Relaxed structures from a DFT study of an extra Cl atom in amorphous W4N

They can include metastable forms, forms that only their symmetry keeps from distorting, and reference structures, such as a clean host or a free molecule. Many lattices were held, and may come from another functional. Learned potentials proposed many of the starting structures, and made any amorphous part.

A cell of the glass with one added Cl atom (1 Cl, 20 N and 80 W atoms), relaxed in r2SCAN:
101
Lattice="11.6266 -0.0855 0.0371 -0.0843 11.1101 -0.0422 0.0358 -0.0414 11.0282" pbc="T T T"
W 0.775 2.323 0.138
N 9.48 4.448 0.079
W 2.524 4.491 0.161
W 9.338 6.534 0.214
W 0.709 6.515 0.643
N 4.248 1.069 0.676
N 7.998 8.092 0.654
N 6.266 2.923 0.95
W 7.455 1.263 1.021
W 7.785 4.242 1.172
W 4.949 4.495 1.231
W 10.967 8.839 1.198
W 4.397 8.96 1.347
N 2.588 9.843 1.274
W 10.03 0.519 1.527
W 6.634 6.855 1.499
W 1.042 -0.001 1.733
W 10.759 4.366 1.671
W 3.046 2.136 1.824
W 7.247 9.78 1.768
W 5.086 0.106 2.496
N 1.808 6.657 2.538
W 1.758 4.498 2.63
W 3.942 6.636 2.679
W 1.681 8.786 2.796
W 5.922 2.553 2.986
Cl 9.467 8.307 3.008
W 0.277 2.121 3.145
W 8.698 5.99 3.109
W 8.928 3.009 3.237
W 11.388 6.774 3.152
N 9.857 1.154 3.554
W 7.838 0.406 3.69
N 2.397 2.534 3.703
W 6.093 8.329 3.694
W 6.515 5.115 3.804
W 2.296 0.335 4.122
W 3.897 4.151 4.06
W 10.858 10.602 4.13
W 11.238 4.32 4.406
W 3.727 9.21 4.379
N 10.131 6.065 4.617
W 1.913 6.484 4.664
N 4.987 2.511 4.839
W 5.28 0.474 5.023
W 8.328 9.193 5.102
W 4.738 6.646 5.216
W 7.023 2.639 5.468
W 1.654 3.118 5.478
W 0.931 9.001 5.475
N 10.393 9.09 5.483
W 9.858 1.911 5.569
W 8.778 4.679 5.56
N 1.099 5.1 5.976
W 7.287 6.919 5.952
W 0.647 0.706 6.067
W 10.069 7.221 6.284
W 7.688 0.106 6.505
W 5.692 9.296 6.488
W 4.398 2.902 6.701
W 3.238 10.87 6.683
W 3.213 5.215 6.773
W 3.086 8.074 6.755
W 11.02 4.145 7.077
W 6.313 4.757 7.165
N 0.896 2.664 7.346
W 0.641 6.681 7.288
W 10.171 9.989 7.331
N 9.356 0.853 7.492
W 8.444 2.835 7.786
N 3.744 1.448 7.933
W 5.703 0.809 8.008
W 5.165 7.018 8.071
W 8.102 8.346 8.086
N 0.11 0.104 8.173
W 9.044 5.842 8.239
W 1.289 9.504 8.269
N 6.089 8.835 8.409
W 10.842 1.94 8.493
W 1.85 1.176 8.606
W 1.821 3.921 8.691
N 7.606 4.336 8.775
W 2.393 6.811 9.148
W 4.109 9.364 9.068
W 4.424 4.652 9.233
W 8.303 0.518 9.305
W 10.873 7.821 9.277
W 10.969 4.69 9.71
W 6.571 2.901 9.931
W 3.848 2.28 9.971
N 1.218 5.383 9.975
W 6.744 5.695 10.014
W 11.293 10.817 10.232
W 6.416 8.501 10.357
W 9.116 9.318 10.478
W 5.549 0.028 10.564
W 2.743 0.011 10.697
W 9.674 2.367 10.811
W 1.671 8.759 10.812
N 7.369 10.486 10.751
W 4.299 6.873 10.874

A cell of the glass after its guest was taken out (20 N and 80 W atoms), relaxed in r2SCAN:
100
Lattice="11.6266 -0.0855 0.0371 -0.0843 11.1101 -0.0422 0.0358 -0.0414 11.0282" pbc="T T T"
W 2.539 4.472 0.146
N 9.486 4.49 0.126
W 0.79 2.356 0.173
W 9.428 6.558 0.405
W 0.787 6.512 0.593
N 7.977 8.013 0.554
N 4.268 1.059 0.692
N 6.304 2.921 0.973
W 7.449 1.194 1.067
W 7.79 4.286 1.22
W 4.928 4.455 1.234
N 2.538 9.788 1.281
W 6.569 6.805 1.423
W 10.801 8.792 1.421
W 4.373 8.987 1.359
W 10.025 0.563 1.5
W 10.779 4.211 1.663
W 0.932 11.09 1.673
W 3.069 2.123 1.837
W 7.595 9.559 1.908
W 5.198 0.073 2.453
N 1.801 6.638 2.53
W 1.769 4.494 2.616
W 3.932 6.636 2.677
W 1.576 8.729 2.811
W 5.974 2.567 2.996
W 11.292 6.624 2.962
W 0.281 2.101 3.199
W 8.964 3.019 3.257
W 8.498 6.855 3.406
N 9.934 1.15 3.588
W 7.928 0.468 3.739
N 2.403 2.538 3.694
W 6.102 8.289 3.684
W 6.588 5.202 3.773
W 10.816 10.421 3.88
W 2.237 0.28 4.117
W 3.927 4.145 4.054
W 11.221 4.338 4.418
W 3.699 9.216 4.357
N 10.056 6.132 4.466
W 1.889 6.515 4.674
N 5.031 2.507 4.837
W 5.326 0.457 4.995
W 8.35 9.213 4.951
W 4.712 6.62 5.203
N 10.38 9.064 5.381
W 7.065 2.647 5.475
W 1.665 3.118 5.471
W 8.784 4.717 5.486
W 0.906 9.064 5.455
W 9.887 1.81 5.601
N 1.112 5.095 5.987
W 7.247 6.944 6.01
W 0.673 0.729 6.102
W 10.029 7.22 6.224
W 7.716 0.027 6.519
W 5.677 9.26 6.469
W 3.239 10.884 6.65
W 4.414 2.894 6.691
W 3.202 5.212 6.78
W 3.051 8.085 6.752
W 11.008 4.128 7.058
W 6.331 4.746 7.181
N 0.904 2.639 7.346
W 0.61 6.665 7.279
W 10.214 9.946 7.263
N 9.369 0.835 7.499
W 8.479 2.843 7.788
N 3.753 1.449 7.924
W 5.716 0.799 7.963
W 8.073 8.431 8.044
W 5.117 7.034 8.084
N 0.104 0.078 8.197
W 9.121 5.865 8.219
W 1.261 9.482 8.271
N 6.034 8.865 8.41
W 10.867 1.912 8.516
W 1.877 1.144 8.626
W 1.817 3.898 8.681
N 7.653 4.348 8.763
W 2.369 6.823 9.142
W 4.064 9.411 9.063
W 4.433 4.662 9.227
W 8.307 0.5 9.315
W 10.83 7.785 9.323
W 10.942 4.686 9.729
W 6.745 5.727 9.938
W 3.867 2.282 9.977
W 6.63 2.947 9.984
N 1.212 5.356 9.955
W 6.407 8.534 10.347
W 11.252 10.818 10.267
W 9.105 9.307 10.496
W 5.564 0.05 10.554
W 2.736 0.024 10.741
W 9.602 2.388 10.788
W 1.574 8.773 10.819
W 4.278 6.892 10.879
N 7.368 10.478 10.877

A cell of the glass after its guest was taken out (20 N and 80 W atoms), relaxed in r2SCAN:
100
Lattice="11.6266 -0.0855 0.0371 -0.0843 11.1101 -0.0422 0.0358 -0.0414 11.0282" pbc="T T T"
N 7.44 10.462 0.033
W 0.777 2.35 0.086
W 2.496 4.494 0.123
N 9.391 4.548 0.071
W 9.074 6.672 0.119
N 4.259 1.013 0.638
W 0.676 6.524 0.666
N 6.237 2.883 0.934
W 7.46 1.197 1.155
W 7.707 4.278 1.155
W 4.879 4.445 1.209
W 10.747 8.841 1.22
N 2.56 9.773 1.192
W 4.379 8.959 1.28
W 6.491 6.831 1.403
W 10.83 4.357 1.544
W 0.948 11.048 1.564
W 10.079 0.834 1.722
W 3.095 2.106 1.796
W 7.969 9.413 1.948
W 5.126 0.015 2.501
N 1.718 6.625 2.534
W 1.782 4.469 2.587
W 3.865 6.626 2.651
W 1.668 8.751 2.736
W 5.831 2.537 2.965
N 9.658 8.546 3.042
W 11.224 6.917 3.148
W 0.541 1.943 3.187
W 8.475 6.688 3.191
W 8.556 3.118 3.267
N 10.305 2.338 3.455
W 6.163 8.289 3.619
W 7.712 0.379 3.711
N 2.507 2.55 3.693
W 6.422 5.212 3.74
W 10.857 10.221 3.753
W 2.34 0.191 4.093
W 3.896 4.139 4.124
W 11.098 4.26 4.21
W 3.713 9.153 4.321
N 9.986 6.022 4.496
W 1.804 6.459 4.654
N 4.942 2.454 4.874
W 5.258 0.419 5.023
W 8.447 9.146 4.991
W 4.69 6.672 5.174
W 9.84 1.762 5.404
W 1.588 3.104 5.435
W 0.892 8.994 5.394
W 6.952 2.616 5.468
W 8.705 4.704 5.465
N 10.394 9.111 5.552
N 1.035 5.057 5.917
W 7.269 6.951 5.927
W 0.645 0.641 5.979
W 10.118 7.189 6.187
W 7.712 0.03 6.48
W 5.718 9.208 6.479
W 4.334 2.834 6.747
W 3.177 5.211 6.749
W 3.243 10.77 6.686
W 3.037 8.045 6.75
W 10.931 4.098 6.964
W 6.252 4.724 7.106
N 0.79 2.662 7.29
W 0.594 6.58 7.302
W 10.141 10.006 7.353
N 9.295 0.834 7.526
W 8.399 2.794 7.713
W 5.718 0.742 8.025
N 3.763 1.326 7.953
W 5.154 6.972 8.043
W 8.996 5.799 8.127
W 8.132 8.326 8.068
N 0.102 0.111 8.188
W 1.286 9.513 8.254
N 6.105 8.753 8.425
W 1.841 1.223 8.509
W 10.774 1.946 8.465
W 1.728 3.912 8.653
N 7.572 4.309 8.71
W 2.368 6.799 9.144
W 4.201 9.269 9.123
W 4.391 4.608 9.189
W 10.905 7.808 9.274
W 8.26 0.465 9.365
W 10.867 4.768 9.695
W 3.83 2.252 9.939
W 6.591 2.878 9.932
N 1.154 5.393 9.962
W 6.737 5.676 9.978
W 11.349 -0.104 10.326
W 6.602 8.519 10.409
W 9.204 9.399 10.365
W 2.771 -0.036 10.633
W 5.628 -0.026 10.617
W 1.598 8.728 10.748
W 9.556 2.441 10.762
W 4.304 6.853 10.832

A cell of the glass with one added Cl atom (1 Cl, 20 N and 80 W atoms), relaxed in r2SCAN:
101
Lattice="11.2217 -0.2864 0.2374 -0.2879 11.0609 -0.0119 0.238 -0.0116 11.4407" pbc="T T T"
W 9.361 8.033 0.348
W 7.341 10.522 0.38
W 6.394 2.229 0.53
N 10.646 2.954 0.532
W 2.917 8.601 0.496
W 6.183 8.243 0.828
W 4.553 10.903 0.776
W 4.749 4.52 1.005
W 9.994 10.538 1.046
W 1.872 0.251 1.309
W 8.672 3.642 1.263
W 0.062 4.99 1.264
N 6.782 4.413 1.368
N 10.639 6.684 1.436
N 7.915 7.144 1.544
W 2.415 6.13 1.639
W 2.281 3.182 1.808
N 4.584 9.109 1.84
W 0.397 8.68 1.891
W 10.718 1.967 2.384
W 8.169 1.036 2.609
W 4.374 1.683 2.566
W 8.142 9.045 2.756
W 6.816 6.031 2.926
W 4.576 7.322 2.859
W 2.981 9.797 2.977
W 9.463 6.702 3.134
W 6.471 3.407 3.193
N 1.008 10.284 3.162
W 5.812 10.21 3.299
W 3.953 4.779 3.556
W 10.264 10.613 3.592
W 9.472 4.201 3.669
W 0.997 4.286 3.709
W 1.415 1.252 3.928
N 0.123 7.795 3.857
W 2.201 7.003 4.091
W 3.288 2.692 4.779
W 6.121 1.388 4.871
W 3.892 0.102 5.039
W 8.315 -0.153 5.099
W 10.009 1.99 5.118
W 6.996 8.326 5.13
W 9.742 8.513 5.114
W 1.24 9.404 5.085
N 6.739 3.27 5.22
W 4.201 8.746 5.207
W 7.539 5.13 5.454
W 4.965 6.341 5.492
W 0.056 6.485 5.509
N 9.038 3.69 5.682
W 2.387 4.931 6.042
W 5.097 3.853 6.224
W 0.842 2.712 6.287
W 10.887 -0.265 6.431
N 0.402 4.79 6.647
N 6.822 6.75 6.56
W 5.819 10.484 6.623
W 2.58 7.449 6.78
Cl 2.961 1.299 6.879
W 7.688 2.507 6.95
N 1.067 10.08 7.049
W 8.83 7.036 7.085
N 9.879 8.861 7.195
W 9.675 4.482 7.441
W 8.108 9.783 7.523
W 3.126 9.962 7.544
W 5.377 7.923 7.708
W 5.138 1.458 7.949
N 4.351 3.451 8.088
W 9.907 1.554 8.174
W 3.983 5.587 8.18
W 0.192 8.588 8.213
W 1.047 5.935 8.35
N 0.556 2.609 8.388
W 6.947 5.675 8.43
W 1.147 0.531 8.505
N 6.682 2.387 8.793
W 2.402 3.476 8.791
W 7.54 0.548 9.192
W 2.929 7.928 9.41
W 8.206 3.403 9.644
W 9.55 6.259 9.604
N 2.555 1.613 9.656
W 7.53 8.236 9.655
N 9.651 8.287 9.731
W 5.328 9.709 9.726
W 5.407 3.834 9.834
W 9.712 10.322 9.853
W 10.958 3.864 10.059
W 3.05 10.876 10.104
W 5.008 6.723 10.437
W 0.902 9.693 10.579
W 2.662 5.074 10.714
N 6.385 0.482 10.851
N 9.213 4.732 10.947
W 0.752 7.033 10.89
W 1.007 1.785 11.023
W 9.447 1.545 11.192
W 3.809 2.283 11.247
W 7.362 5.785 11.167

A cell of the glass after its guest was taken out (20 N and 80 W atoms), relaxed in r2SCAN:
100
Lattice="11.2217 -0.2864 0.2374 -0.2879 11.0609 -0.0119 0.238 -0.0116 11.4407" pbc="T T T"
W 9.369 8.041 0.342
W 7.345 10.53 0.382
W 6.406 2.224 0.538
N 10.649 2.951 0.528
W 2.913 8.623 0.522
W 6.175 8.246 0.827
W 4.546 10.921 0.796
W 4.759 4.522 0.992
W 10.005 10.529 1.043
W 1.889 0.27 1.317
W 8.679 3.645 1.254
W 0.069 4.99 1.266
N 6.788 4.409 1.365
N 10.652 6.705 1.442
N 7.92 7.154 1.548
W 2.438 6.133 1.602
W 2.284 3.188 1.802
N 4.555 9.133 1.848
W 0.449 8.69 1.883
W 10.751 1.958 2.371
W 8.186 1.056 2.603
W 4.346 1.663 2.597
W 8.123 9.046 2.767
W 6.812 6.036 2.924
W 4.594 7.365 2.886
W 9.472 6.706 3.133
W 2.996 9.881 3.051
W 6.457 3.408 3.193
N 1.01 10.289 3.163
W 5.793 10.262 3.311
W 3.94 4.799 3.538
W 10.26 10.621 3.608
W 9.463 4.193 3.671
W 0.989 4.309 3.693
W 1.47 1.244 3.948
N 0.141 7.813 3.87
W 2.209 7.019 4.082
W 3.318 2.709 4.823
W 6.081 1.37 4.864
W 8.315 -0.143 5.108
W 10.021 1.981 5.121
W 6.983 8.333 5.143
W 9.733 8.511 5.105
W 1.252 9.406 5.098
N 6.73 3.252 5.213
W 4.18 8.807 5.228
W 3.801 0.24 5.327
W 7.533 5.114 5.451
W 4.959 6.345 5.494
W 0.058 6.472 5.496
N 9.023 3.655 5.689
W 2.387 4.914 6.032
W 5.097 3.837 6.234
W 0.899 2.634 6.279
W 10.911 -0.263 6.436
N 0.408 4.753 6.626
N 6.821 6.745 6.56
W 5.807 10.492 6.658
W 2.573 7.416 6.765
W 7.657 2.456 6.929
N 1.089 10.11 7.035
W 8.832 7.035 7.081
N 9.886 8.849 7.197
W 9.685 4.476 7.423
W 8.13 9.809 7.507
W 3.103 9.927 7.595
W 5.372 7.916 7.718
W 4.937 1.381 7.93
N 4.337 3.404 8.073
W 9.911 1.554 8.202
W 3.967 5.56 8.181
W 0.221 8.594 8.193
W 1.044 5.916 8.333
W 1.258 0.59 8.408
N 0.531 2.621 8.364
W 6.939 5.672 8.433
N 6.617 2.329 8.73
W 2.394 3.41 8.692
W 7.504 0.546 9.199
W 2.939 7.908 9.412
W 8.187 3.39 9.629
W 9.539 6.256 9.593
N 2.604 1.641 9.662
W 7.544 8.263 9.659
N 9.671 8.292 9.725
W 5.321 9.697 9.735
W 5.422 3.808 9.78
W 9.738 10.341 9.827
W 10.955 3.846 10.047
W 3.056 10.878 10.112
W 5.012 6.706 10.444
W 0.917 9.697 10.553
W 2.641 5.024 10.705
N 6.369 0.483 10.864
N 9.199 4.71 10.912
W 0.756 7.029 10.885
W 1.024 1.792 10.997
W 9.458 1.531 11.186
W 7.362 5.8 11.178
W 3.831 2.306 11.252

A cell of the glass after its guest was taken out (20 N and 80 W atoms), relaxed in r2SCAN:
100
Lattice="11.2217 -0.2864 0.2374 -0.2879 11.0609 -0.0119 0.238 -0.0116 11.4407" pbc="T T T"
W 9.346 8.038 0.345
W 7.317 10.532 0.406
N 10.671 2.94 0.526
W 2.9 8.674 0.5
W 6.389 2.244 0.58
W 4.802 -0.12 0.815
W 6.169 8.262 0.862
W 4.742 4.529 1.035
W 9.99 10.492 1.065
W 1.908 0.343 1.282
W 8.674 3.68 1.253
W 0.066 4.995 1.29
N 6.776 4.439 1.39
N 10.609 6.696 1.434
N 7.915 7.179 1.585
W 2.424 6.158 1.667
W 2.262 3.225 1.87
W 0.456 8.661 1.916
N 4.561 9.135 1.851
W 10.775 1.958 2.355
W 8.264 1.063 2.65
W 4.347 1.706 2.627
W 8.126 9.053 2.79
W 6.811 6.049 2.948
W 4.56 7.341 2.889
W 2.987 9.877 3.009
W 9.468 6.667 3.149
N 1.003 10.332 3.111
W 6.5 3.404 3.208
W 5.808 10.271 3.288
W 3.954 4.768 3.617
W 10.243 10.609 3.631
W 9.452 4.137 3.679
W 0.991 4.32 3.751
W 1.41 1.252 3.943
N 0.13 7.789 3.884
W 2.214 6.989 4.135
W 6.131 1.386 4.85
W 3.227 2.68 4.946
W 1.235 9.393 5.007
W 9.724 8.483 5.127
W 8.325 -0.164 5.155
W 3.856 0.219 5.193
W 10.065 1.962 5.216
N 6.762 3.251 5.248
W 6.964 8.348 5.154
W 4.191 8.799 5.223
W 7.569 5.117 5.461
W 4.957 6.352 5.545
W 0.067 6.461 5.537
N 9.058 3.652 5.722
W 2.395 4.929 6.093
W 5.124 3.874 6.235
W 0.943 2.577 6.44
W 10.573 10.741 6.515
N 6.826 6.753 6.569
N 0.451 4.718 6.698
W 5.816 10.541 6.673
W 2.572 7.483 6.811
N 2.972 1.083 6.936
W 7.666 2.465 6.984
N 1.094 9.953 6.977
W 8.828 7.028 7.1
N 9.866 8.838 7.216
W 9.733 4.421 7.476
W 3.142 10.071 7.525
W 8.085 9.787 7.582
W 5.363 7.971 7.73
W 4.754 1.424 8.036
N 4.324 3.495 8.055
W 3.952 5.59 8.223
W 1.29 0.512 8.323
W 9.937 1.59 8.312
W 0.189 8.609 8.277
W 6.919 5.686 8.436
W 1.067 5.921 8.387
N 0.668 2.521 8.683
N 6.586 2.356 8.767
W 2.522 3.282 8.979
W 7.485 0.594 9.234
W 2.927 7.963 9.433
W 9.55 6.261 9.588
W 8.172 3.417 9.671
W 7.497 8.249 9.694
N 9.606 8.294 9.74
W 5.264 9.762 9.726
W 5.399 3.799 9.829
W 9.692 10.344 9.874
W 3.309 0.047 10.085
W 10.999 3.889 10.102
W 4.992 6.731 10.463
W 0.92 9.745 10.597
W 0.885 1.665 10.811
W 2.686 5.068 10.758
N 6.357 0.499 10.893
N 9.215 4.751 10.938
W 0.747 7.059 10.914
W 7.337 5.782 11.186
W 9.398 1.556 11.256
W 3.801 2.328 11.293

A cell of the glass with one added Cl atom (1 Cl, 20 N and 80 W atoms), relaxed in r2SCAN:
101
Lattice="11.2217 -0.2864 0.2374 -0.2879 11.0609 -0.0119 0.238 -0.0116 11.4407" pbc="T T T"
W 9.265 8.068 0.219
W 7.313 10.489 0.339
N 10.573 2.81 0.374
W 6.373 2.233 0.503
W 2.885 8.709 0.508
W 4.814 -0.084 0.791
W 6.062 8.296 0.772
W 4.736 4.554 0.972
W 0.218 4.705 1.036
W 9.953 10.466 1.013
W 8.63 3.639 1.108
W 1.912 0.395 1.29
N 6.764 4.45 1.295
N 7.733 7.242 1.347
W 2.424 6.232 1.622
W 2.262 3.271 1.833
Cl 10.37 6.527 1.771
N 4.524 9.173 1.824
W 0.537 8.742 1.952
W 10.784 1.94 2.298
W 8.203 1.022 2.608
W 4.366 1.71 2.584
W 6.839 6.109 2.831
W 8.102 8.884 2.781
W 4.609 7.402 2.902
W 3.034 9.986 3.011
W 6.544 3.406 3.12
N 1.038 10.385 3.11
W 5.882 10.249 3.205
W 9.322 3.857 3.525
W 3.964 4.878 3.523
W 10.263 10.683 3.555
W 0.988 4.387 3.762
W 1.396 1.32 3.947
W 9.137 6.532 4.106
W 2.269 7.106 4.109
N 0.365 8.042 4.053
N 10.615 5.243 4.266
W 6.16 1.379 4.734
W 3.248 2.809 4.737
W 8.326 -0.177 5.091
W 9.826 8.676 5.139
W 1.354 9.56 5.087
W 10.023 1.949 5.202
N 6.669 3.227 5.188
W 6.949 8.375 5.156
W 4.2 8.886 5.214
W 3.873 0.354 5.253
W 7.499 5.084 5.476
W 4.967 6.353 5.517
N 8.96 3.616 5.695
W 0.163 6.592 5.653
W 2.42 4.957 6.034
W 5.055 3.845 6.209
W 0.925 2.656 6.38
W 10.887 -0.215 6.538
N 6.799 6.759 6.56
N 0.46 4.773 6.682
W 5.821 10.592 6.675
W 2.651 7.479 6.805
W 7.613 2.452 6.928
N 3.028 1.02 7.028
W 8.839 7.056 6.988
N 1.088 10.049 7.022
N 9.888 8.88 7.186
W 9.731 4.387 7.422
W 8.092 9.795 7.508
W 3.154 10.038 7.55
W 5.362 7.981 7.694
N 4.311 3.476 8.037
W 4.731 1.412 8.148
W 3.993 5.58 8.217
W 0.221 8.575 8.19
W 1.354 0.584 8.317
W 9.942 1.627 8.288
W 6.953 5.716 8.415
W 1.114 5.936 8.354
N 6.578 2.357 8.739
N 0.649 2.565 8.673
W 2.519 3.284 8.953
W 7.477 0.587 9.185
W 2.919 7.955 9.433
W 9.563 6.245 9.516
W 8.177 3.421 9.6
W 7.506 8.292 9.594
N 9.639 8.286 9.624
W 5.252 9.765 9.707
W 5.415 3.817 9.799
W 9.719 10.344 9.775
W 11.005 3.951 10.038
W 3.279 -0.008 10.13
W 5.004 6.762 10.415
W 0.87 9.714 10.596
W 2.708 5.065 10.714
N 6.357 0.473 10.838
W 0.882 1.623 10.786
N 9.186 4.757 10.86
W 0.767 7.041 10.875
W 9.347 1.491 11.185
W 3.807 2.338 11.243
W 7.359 5.838 11.165

A cell of the glass with one added Cl atom (1 Cl, 20 N and 80 W atoms), relaxed in r2SCAN:
101
Lattice="11.3668 0.1282 0.0085 0.1255 11.105 -0.0033 0.0066 -0.0016 11.4419" pbc="T T T"
W 9.346 6.808 0.101
W 3.736 7.555 0.134
W 6.051 9.1 0.135
W 1.02 0.477 0.165
N 10.893 2.04 0.205
W 5.978 5.97 0.42
W 9.279 0.796 0.47
W 6.438 0.851 0.457
N 4.356 1.41 0.603
W 11.113 9.225 0.937
W 7.92 4.339 0.995
W 4.888 3.237 1.365
W 1.771 3.578 1.635
W 8.174 9.453 1.691
N 11.232 11.106 1.728
N 7.834 0.39 1.909
N 1.302 5.676 1.881
N 9.659 7.997 1.878
W 3.492 5.619 1.985
W 2.841 1.261 2.084
W 10.604 5.219 2.081
W 1.744 7.798 2.113
W 11.045 1.982 2.31
N 9.53 3.579 2.325
W 3.768 9.501 2.253
W 5.899 7.814 2.514
W 7.901 2.281 2.66
W 8.278 6.649 2.678
W 6.196 10.824 2.982
W 5.93 4.93 3.142
W 1.298 10.683 3.207
N 9.549 1.542 3.686
W 10.901 7.952 3.709
Cl 9.71 10.009 3.669
W 3.567 3.525 3.883
W 1.09 5.076 3.982
N 1.511 7.15 4.17
W 3.772 0.341 4.399
W 5.767 2.219 4.413
W 10.096 3.434 4.401
W 3.728 6.475 4.393
W 1.377 2.328 4.691
W 5.092 8.958 4.727
W 2.405 8.926 4.847
W 7.766 9.169 4.76
W 7.55 4.109 4.996
W 9.598 6.076 5.024
W 6.633 6.77 5.059
W 8.288 1.359 5.24
W 11.011 9.697 5.841
W 5.125 4.606 5.967
W 6.207 0.088 6.107
W 0.974 6.86 6.133
N 9.729 11.184 6.074
W 1.68 0.111 6.218
W 2.476 4.601 6.335
W 10.841 1.561 6.496
W 3.872 2.014 6.485
W 11.33 4.341 6.652
W 4.001 7.224 6.822
N 10.555 6.191 6.853
W 4.2 9.995 6.874
W 8.873 3.398 7.107
W 9.155 7.788 7.061
W 6.669 8.587 7.215
W 7.427 5.712 7.316
N 11.262 8.444 7.341
W 6.383 2.753 7.401
N 4.857 0.688 7.743
W 1.785 9.03 7.742
W 8.546 0.305 7.853
W 1.645 2.349 7.88
W 3.863 3.971 8.463
W 9.986 5.68 8.804
N 9.993 10.11 8.824
W 0.32 11.041 8.827
W 3.053 0.159 8.868
W 10.385 2.681 8.928
W 5.461 6.014 8.928
W 2.502 6.726 9.035
W 6.175 10.848 9.147
W 4.306 8.684 9.249
N 0.473 6.403 9.292
W 1.085 4.448 9.375
W 7.716 7.545 9.535
W 10.916 8.357 9.459
N 1.468 1.288 9.69
W 8.059 1.88 9.838
W 7.922 4.66 9.77
N 6.038 1.543 9.965
W 5.706 3.446 10.284
W 8.726 10.082 10.317
N 5.686 7.467 10.385
W 3.012 2.3 10.672
W 1.753 9.149 10.665
W 3.425 4.927 10.918
N 1.594 3.71 11.125
W 10.467 3.932 11.205
W 0.808 6.512 11.367
N 8.061 8.474 11.352
W 3.958 10.7 11.374

A cell of the glass with one added Cl atom (1 Cl, 20 N and 80 W atoms), relaxed in r2SCAN:
101
Lattice="11.3668 0.1282 0.0085 0.1255 11.105 -0.0033 0.0066 -0.0016 11.4419" pbc="T T T"
W 1.188 0.396 0.073
N 11.002 1.978 0.091
W 9.189 6.7 0.091
W 3.828 7.578 0.14
W 6.108 9.092 0.087
W 6.47 0.901 0.384
W 6.075 5.927 0.41
W 9.345 0.82 0.491
N 4.405 1.415 0.599
W 11.161 9.236 0.731
W 7.988 4.145 0.904
W 4.925 3.279 1.369
N 11.381 11.078 1.528
W 1.827 3.613 1.628
W 8.262 9.495 1.617
N 7.828 0.439 1.849
N 1.219 5.706 1.846
W 3.493 5.682 1.96
W 2.9 1.252 2.063
W 10.507 5.109 2.091
W 1.616 7.789 2.127
W 11.292 1.984 2.196
W 3.711 9.422 2.198
N 9.499 3.36 2.437
W 5.875 7.791 2.457
W 8.397 6.774 2.642
W 7.674 2.278 2.702
N 9.289 8.658 3.043
W 6.333 10.807 2.991
W 6.003 4.944 3.105
W 1.117 10.678 3.386
Cl 9.93 0.445 3.552
W 3.569 3.578 3.89
W 10.871 7.964 3.911
W 1.054 5.024 3.957
N 7.849 5.444 4.004
N 1.597 7.044 4.225
W 3.701 0.19 4.299
W 5.65 2.127 4.397
W 10.1 3.251 4.424
W 3.705 6.459 4.361
W 7.938 9.094 4.624
W 1.406 2.29 4.722
W 5.114 8.89 4.676
W 2.39 8.866 4.863
W 9.641 5.729 4.995
W 6.697 6.779 5.102
W 8.29 1.195 5.156
W 7.444 3.87 5.184
W 11.026 9.629 5.872
W 5.087 4.556 5.967
W 6.322 11.084 6.008
N 9.686 11.015 6.08
W 1.001 6.784 6.18
W 1.681 0.061 6.254
W 3.844 1.929 6.416
W 2.488 4.533 6.373
W 10.823 1.461 6.503
W 11.363 4.23 6.662
N 10.554 6.054 6.847
W 4.072 7.155 6.798
W 9.206 7.69 6.837
W 4.189 9.942 6.814
W 8.841 3.242 7.186
W 6.708 8.553 7.19
W 7.444 5.643 7.372
N 11.292 8.342 7.351
W 6.334 2.392 7.622
N 4.877 0.622 7.658
W 8.534 0.289 7.801
W 1.81 8.95 7.771
W 1.68 2.282 7.882
W 3.926 3.898 8.471
N 9.995 10.145 8.74
W 10.084 5.675 8.839
W 3.099 0.1 8.863
W 10.471 2.604 8.919
W 5.461 6.016 8.925
W 0.349 10.975 8.853
W 2.566 6.689 9.011
W 6.253 10.834 9.097
W 4.379 8.672 9.209
W 1.171 4.45 9.332
N 0.527 6.42 9.337
W 7.779 7.604 9.427
W 10.716 8.313 9.369
N 1.557 1.263 9.677
W 7.971 4.668 9.741
N 6.101 1.614 9.771
W 8.153 1.914 9.92
W 5.776 3.476 10.317
W 8.787 10.115 10.315
N 5.758 7.445 10.378
W 3.073 2.305 10.68
W 1.85 9.057 10.672
W 3.474 4.929 10.927
N 1.642 3.721 11.105
W 10.538 3.854 11.169
N 8.132 8.482 11.316
W 0.419 6.448 11.384
W 4.062 10.683 11.368
